Compound	Symmetry	Case	Method	⁶⁹Ga quadrupolar coupling constant CQ [MHz]	N↑ − N↓ in the atom's Voronoi cell [electrons]
gallium nitride	-	substitutional Ag impurity at the Ga site (Ag_Ga), charge +1, spin 3/2, about C3v symmetry, nucleus: Ga with 4 N at 1.94 to 1.95 Å, 3.23 Å from the atom with the most spin, mean of 3 alike	PBEsol on HSE06 geometries	8.85	0.003
beta-gallium oxide	C2/m, No. 12	substitutional In impurity at the Ga site next to a vacant Ga site (In_Ga–Va_Ga), charge -1, spin 1, on the Ga site with 4 O at a mean 1.84 Å and the Ga site with 6 O at a mean 2.00 Å, about Cs symmetry, nucleus: Ga with 6 O at 1.91 to 2.09 Å, 1.98 Å from the atom with the most spin, mean of 2 alike	DD-PBE0 on HSE06 geometries	12.4	-0.006
4H-SiC	P63mc	Ga on Si's site next to a vacancy of C, 4H polytype, charge 0, spin 1/2, on the hexagonal site of Si and the quasi-cubic site of C, about Cs symmetry, nucleus: Ga with 3 C at 1.98 to 2.00 Å, part of the defect, 3.11 Å from the atom with the most spin	DD-PBE0 on HSE06 geometries	76.5	0.017